We ran r²SCAN on RhNi2Fe in I4/mmm, tetragonal and found that its interband ε2 (3 eV) is 15 and its interband ε2 (5 eV) is 5.3.
When Zn9Au6Ca2 in P6/mmm, hexagonal is calculated with r²SCAN, the interband ε2 (0.5 eV) is 97, the interband ε2 (0.75 eV) is 41, the interband ε2 (1 eV) is 25, the interband ε2 (1.25 eV) is 16, the interband ε2 (1.5 eV) is 16 and the interband ε2 (2 eV) is 9.9.
We ran r²SCAN on Al5Rh2Ac in Immm, orthorhombic and found that its interband ε2 (0.5 eV) is 55, its interband ε2 (0.75 eV) is 41, its interband ε2 (1 eV) is 36, its interband ε2 (1.25 eV) is 28, its interband ε2 (1.5 eV) is 21 and its interband ε2 (2 eV) is 13.
When Nb2ZrC2 in Immm, orthorhombic is calculated with r²SCAN, the interband ε2 (0.5 eV) is 40, the interband ε2 (0.75 eV) is 24, the interband ε2 (1 eV) is 23, the interband ε2 (1.25 eV) is 20, the interband ε2 (1.5 eV) is 18 and the interband ε2 (2 eV) is 17.
We ran r²SCAN on CaMg5Pd2 in Immm and found that its interband ε2 (0.5 eV) is 108, its interband ε2 (0.75 eV) is 55, its interband ε2 (1 eV) is 32, its interband ε2 (1.25 eV) is 19, its interband ε2 (1.5 eV) is 12 and its interband ε2 (2 eV) is 6.8.
We ran r²SCAN on PtNi2Sb6 in P-31m, trigonal and found that its interband ε2 (3 eV) is 17 and its interband ε2 (5 eV) is 7.0.
We ran r²SCAN on Al4RhCo3 in P4/mmm, tetragonal and found that its interband ε2 (3 eV) is 9.9 and its interband ε2 (5 eV) is 8.2.
When CuPdY in Cmcm, orthorhombic is calculated with r²SCAN, the interband ε2 (3 eV) is 11 and the interband ε2 (5 eV) is 6.2.
When Ga3InZn3 in P63/mmc, hexagonal is calculated with r²SCAN, the interband ε2 (0.5 eV) is 223, the interband ε2 (0.75 eV) is 104, the interband ε2 (1 eV) is 75, the interband ε2 (1.25 eV) is 78, the interband ε2 (1.5 eV) is 59 and the interband ε2 (2 eV) is 27.
When Ga4AuCa5 in P4/mmm, tetragonal is calculated with r²SCAN, the interband ε2 (3 eV) is 7.3 and the interband ε2 (5 eV) is 4.4.
We ran r²SCAN on GaPtFeTi in F-43m, cubic and found that its interband ε2 (0.5 eV) is 54, its interband ε2 (0.75 eV) is 35, its interband ε2 (1 eV) is 26, its interband ε2 (1.25 eV) is 22, its interband ε2 (1.5 eV) is 24 and its interband ε2 (2 eV) is 17.
When Sc3CoRu2Ga3 in P-62m is calculated with r²SCAN, the interband ε2 (3 eV) is 15 and the interband ε2 (5 eV) is 9.2.